When an O atom (bonded to 3 In and 1 Ga; 3.08 Å from the defect) at an O vacancy (charge 0; the missing O was bonded to 1 In and 2 Ga; nearest metals Ga at 1.5 Å, In at 1.9 Å, Ga at 2.4 Å, Ga at 2.7 Å and Ga at 3.5 Å) in amorphous In-Ga oxide (In:Ga = 3:1) is calculated with r²SCAN (remark: not checked against measurements; a learned potential made the glass; with the core hole its sign may differ), the initial-state O 1s core-level binding energy shift relative to the O average in the defect-free film is 0.14 eV and the defect-induced initial-state shift in the O 1s binding energy of the same atom is -0.09 eV.